DFT results

Calculations on dissolved Fe in TaSi2 (tantalum disilicide) (P6222, hexagonal) (Δμi ≤ 0 and vacancy E_f ≥ 0 as the only bounds on the rich limits, no limits from other compounds) with DFT-r2SCAN (remark: this method missed its lab check; this route is in doubt) yield a Ta-rich equilibrium activation enthalpy of diffusion via V_Ta, with its most stable site as the zero of energy of 10.52 eV and an activation energy for Ta-vacancy-mediated diffusion at equilibrium under Si-rich conditions, referenced to the most stable site of 7.39 eV.
With optB86b-vdW on r²SCAN geometries, we obtain for dissolved Ag in TaN (tantalum nitride) (P-62m, hexagonal) (Δμi ≤ 0 and vacancy E_f ≥ 0 as the only bounds on the rich limits, no limits from other compounds) (remark: the same calculation in r2SCAN missed its lab check; may not be converged with the cell's size; this route is in doubt) a Ta-rich equilibrium activation enthalpy of diffusion via V_Ta, with its most stable site as the zero of energy of 6.87 eV and an activation energy for Ta-vacancy-mediated diffusion at equilibrium under N-rich conditions, referenced to the most stable site of 4.19 eV.
Calculations on dissolved Be in Ta2N (ditantalum nitride) (P-31m, trigonal) (Δμi ≤ 0 and vacancy E_f ≥ 0 as the only bounds on the rich limits, no limits from other compounds) with PBEsol on r²SCAN geometries (remark: the same calculation in r2SCAN missed its lab check) yield a Ta-rich equilibrium activation enthalpy of diffusion via V_Ta, with its most stable site as the zero of energy of 7.05 eV and an activation energy for Ta-vacancy-mediated diffusion at equilibrium under N-rich conditions, referenced to the most stable site of 4.11 eV.